{"compound": "Mn2O3Br", "space_group": "Pnma, No. 62", "method": "r2SCAN+U", "slope of E_g versus pressure [meV/GPa]": -12.1, "theoretical bandgap volume deformation potential α_V [eV]": 1.15, "theoretical derivative of the smallest direct gap with respect to ln V [eV]": 0.98, "fractional change in magnetic moment per fractional change in volume": 0.36, "bulk modulus −V(∂P/∂V) [GPa]": 94.6}
{"compound": "BaInGeF", "space_group": "P4/nmm, No. 129", "method": "r2SCAN+rVV10", "In quadrupolar coupling magnitude [MHz]": 101, "In NQR frequency ν_NQR (highest line) [MHz]": 16.8, "principal component of the electric field gradient at the fluorine site [×10²¹ V/m²]": -0.19, "fluorine electric field gradient (EFG) asymmetry parameter": 0.00}
{"compound": "LiCo2Ge", "space_group": "Fm-3m, No. 225", "method": "r²SCAN", "imaginary part of the dielectric constant due to interband transitions at 3 eV": 9.4, "imaginary part of the dielectric constant due to interband transitions at 5 eV": 5.1}
{"compound": "CoBe2", "space_group": "Cmcm", "method": "r²SCAN", "E_f [eV atom⁻¹]": -0.22}
{"compound": "Pd2PtB", "space_group": "Pmmn, No. 59", "method": "r²SCAN", "palladium 4d occupation number per atom": 9.2, "barycentre of the filled part of the Pd 4d band referenced to the Fermi energy [eV]": -3.14, "platinum 5d occupation number per atom": 8.9, "barycentre of the filled part of the Pt 5d band referenced to the Fermi energy [eV]": -3.71, "boron 2p occupation number per atom": 2.3, "barycentre of the filled part of the B 2p band referenced to the Fermi energy [eV]": -5.28}
{"compound": "MoPdAu", "space_group": "I4mm, No. 107", "method": "r²SCAN", "average net Bader charge per Mo atom [e]": 0.76, "average net Bader charge per Pd atom [e]": -0.34, "average net Bader charge per Au atom [e]": -0.42}
{"compound": "LaCu2In4", "space_group": "Pnma, No. 62", "method": "r²SCAN", "mean Bader basin volume V_Bader of La [Å3]": 23.0, "mean Bader basin volume V_Bader of Cu [Å3]": 17.5, "mean Bader basin volume V_Bader of In [Å3]": 23.3}
{"compound": "Hf4GaP", "space_group": "I422", "method": "r²SCAN", "principal component of the electric field gradient at the hafnium site [×10²¹ V/m²]": -11.4, "hafnium electric field gradient (EFG) asymmetry parameter": 0.89, "Hf quadrupolar coupling magnitude [MHz]": 929, "Hf NQR frequency ν_NQR (highest line) [MHz]": 182, "principal component of the electric field gradient at the gallium site [×10²¹ V/m²]": 14.2, "gallium electric field gradient (EFG) asymmetry parameter": 0.00}
{"compound": "MgVIr2", "space_group": "P4/mmm, No. 123", "method": "r²SCAN", "Fermi-level density of states g(E_F) in the presence of SOC [per eV per atom]": 0.62, "SOC-corrected cohesive energy [eV atom⁻¹]": 5.31}
{"compound": "Mn2Ni3Ge", "space_group": "R-3m, No. 166", "method": "r²SCAN", "C_abs/V of a small sphere in water (400–700 nm) [μm²/μm³]": 15, "C_abs/V of a small sphere in water (700–1350 nm) [μm²/μm³]": 4.4}
{"compound": "ScTiNiSi2", "space_group": "C2/m, No. 12", "method": "r²SCAN", "nearest-neighbour Ni–Si distance [Å]": 2.24, "nearest-neighbour Ti–Si distance [Å]": 2.64, "nearest-neighbour Sc–Si distance [Å]": 2.67}
{"compound": "Tl3SbO7", "space_group": "Cmcm, No. 63", "method": "r²SCAN", "real part ε_1 of the complex permittivity for 633 nm light": 6.3, "imaginary dielectric function ε_2(633 nm)": 2.3}
{"compound": "LaNiPdSnAs", "space_group": "P4/nmm, No. 129", "method": "r²SCAN", "average net Bader charge per La atom [e]": 1.57, "average net Bader charge per Ni atom [e]": -0.22, "average net Bader charge per Pd atom [e]": -0.73, "average net Bader charge per Sn atom [e]": -0.01, "average net Bader charge per As atom [e]": -0.61}
{"compound": "Mg3Pd", "space_group": "Pmmn, No. 59", "method": "r²SCAN", "reflectance dip wavelength [nm]": 400, "reflectance at the dip [%]": 58}
{"compound": "Li3Al2", "space_group": "R-3m, No. 166", "method": "r²SCAN", "Fermi-level density of states [per eV per atom]": 0.19}
{"compound": "RbPdH2F8", "space_group": "P-1, No. 2", "method": "r²SCAN", "conduction-band effective mass at 12° to the b direction [m_0]": 3.1, "m_e* at 11° from a [m_0]": 17}
{"compound": "Na2ZnMn2O6", "space_group": "C2/m, No. 12", "method": "r2SCAN+U", "site-resolved magnetic moment (Mn) [μ_B]": 2.68}
{"compound": "Ca2Pt4Zn3In", "space_group": "P-4m2", "method": "r²SCAN", "Fermi-level density of states g(E_F) in the presence of SOC [per eV per atom]": 0.34}
{"compound": "Ba(BF4)F", "space_group": "Amm2, No. 38", "method": "r2SCAN + SOC", "r2SCAN-calculated gap including spin-orbit effects [eV]": 8.00}
{"compound": "AgBiPdF6", "space_group": "P4_2nm, No. 102", "method": "r²SCAN", "m_e* in the ab plane [m_0]": 12}
{"compound": "Ni2ZnAl2", "space_group": "P-3m1, No. 164", "method": "r²SCAN", "reflectance dip wavelength [nm]": 420, "reflectance at the dip [%]": 38}
{"compound": "Tl3Zn2SnF9", "space_group": "P-3m1, No. 164", "method": "r2SCAN + SOC", "r2SCAN-calculated gap including spin-orbit effects [eV]": 2.83}
{"compound": "Y3Sc3CoIn2", "space_group": "P-62m", "method": "r²SCAN", "bulk modulus B_0 [GPa]": 64}
{"compound": "SrMg5Al2", "space_group": "Immm", "method": "r²SCAN", "elastic constant C44 [GPa]": 10.6, "elastic constant C55 [GPa]": 34.7, "elastic constant C66 [GPa]": 36.0}
{"compound": "Y2NbNi9", "space_group": "P4/mmm, No. 123", "method": "r²SCAN", "CIELAB lightness L*": 82, "a*": 1, "b*": -1, "C*_ab": 1}
{"compound": "Li2Zr(PO4)2", "space_group": "P-3, No. 147", "method": "r2SCAN shifted to the HSE06 gap", "n_∞": 1.68, "high-frequency dielectric constant ε_∞": 2.81, "refractive index n (λ = 589 nm)": 1.70, "optical anisotropy Δn in the long-wavelength limit": 0.017, "Δn at 589 nm": 0.019, "V-number": 49}
{"compound": "HoRu2P2", "space_group": "I4/mmm, No. 139", "method": "r²SCAN", "real part ε_1 of the complex permittivity for 633 nm light": 4.6, "imaginary dielectric function ε_2(633 nm)": 14}
{"compound": "Au4GaSb", "space_group": "P-1, No. 2", "method": "r²SCAN", "C_abs/V of a small sphere in water (400–700 nm) [μm²/μm³]": 12, "C_abs/V of a small sphere in water (700–1350 nm) [μm²/μm³]": 2.4}
{"compound": "BaSrMgS3", "space_group": "Pnma, No. 62", "method": "r2SCAN+rVV10", "shear modulus μ [GPa]": 28.0, "elastic modulus [GPa]": 70.8, "Poisson coefficient": 0.26, "crystal density [g/cc]": 3.69, "bulk modulus −V(∂P/∂V) [GPa]": 50.2, "universal anisotropy factor A_U": 0.05}
{"compound": "KMoH2Br8", "space_group": "P-1, No. 2", "method": "r2SCAN+U+rVV10 shifted to the HSE06 gap", "n_∞": 2.41, "high-frequency dielectric constant ε_∞": 5.81, "refractive index n (λ = 589 nm)": 1.83, "optical anisotropy Δn in the long-wavelength limit": 0.460, "Δn at 589 nm": 1.410, "direct absorption onset at α = 1 μm⁻¹ [eV]": 1.18}
{"compound": "BaPuTi2O6", "space_group": "P4/mmm, No. 123", "method": "r2SCAN+U", "Fermi-level density of states [per eV per atom]": 0.34}
{"compound": "LaRuGe2Si", "space_group": "I4mm, No. 107", "system": "99Ru Mössbauer spectroscopy", "method": "r²SCAN", "Ru isomer shift relative to Ru metal [mm/s]": -0.27, "e²qQ for Ru [mm/s]": -0.14, "principal component of the electric field gradient at the ruthenium site [×10²¹ V/m²]": -1.80, "ruthenium electric field gradient (EFG) asymmetry parameter": 0.00}